According to GGA-PBE, Ni3 Pt2 [C2/m] has a lattice parameter along the a axis of 8.642 Å, a b of 2.691 Å, a length of lattice vector c of 6.455 Å, a ρ of 14.48 g cm⁻³, an avg. NN distance r$_{NN}$ of 2.581 Å and a β angle of the conventional unit cell of 120.1 degrees.
According to GGA-PBEsol, the (010) surface of In5NP3As [Imm2] (8.2 Å film) has an E$_{vac}$ − E$_{CBM}$ of 4.59 eV.